Computed values

[PBEsol] Au2CdSiS4 (Pmn21): lowest zone-centre optic mode frequency (negative when imaginary) = 14.30 cm-1, average ε∞ = 8.150, static refractive index n(0) averaged over directions = 2.855
[HSE06] 2H-Au: lowest zone-centre optic mode frequency (negative when imaginary) = 47.25 cm-1
[rVV10] TiSn4S4Se6 (P3m1, #156), (0001) biaxial strain, ε = +2.25%: lowest zone-centre optic mode frequency (negative when imaginary) = -87.32 cm-1
[HSE06] Ni-Cu-Sn compound Ni2CuSn (I4/mmm, #139) (remark: doubtful: it relaxed to a cell whose proportions differ from the given one's by over 8%): lowest zone-centre optic mode frequency (negative when imaginary) = 155.3 cm-1
[HSE06] Ba2AuO4 (I4/mmm): lowest zone-centre optic mode frequency (negative when imaginary) = 83.35 cm-1
[r2SCAN] Ca-Y-Ir-Ga compound CaYIr2Ga (Imm2, #44), [001]–[100] shear strain: +1.5%: lowest zone-centre optic mode frequency (negative when imaginary) = 88.41 cm-1
[PBEsol] tantalum niobium germanide TaNbGe (Fmmm, #69), [001] axis strained uniaxially by -1%: lowest zone-centre optic mode frequency (negative when imaginary) = 82.88 cm-1
[PBEsol] purple plague (Al2Au): lowest zone-centre optic mode frequency (negative when imaginary) = 228.6 cm-1